Computed values

According to HSE06, orthorhombic Ti4Fe2Ir4Pd2ZnGa3 (space group Fmm2) has a D(E) averaged from about 0.4 eV below to about 0.4 eV above E_F of 0.329 states/eV per atom, a spin polarization near the Fermi level of 13.74 % and a largest local magnetic moment (spin contribution) of 2.717 μB.

At the PBEsol level, the Sc(Nb) defect (next to 8 Nb) in tetragonal Nb3Ru (space group P4/mmm) (1 out of 24) shows a D(E) averaged from about 0.4 eV below to about 0.4 eV above E_F of 0.661 states/eV per atom.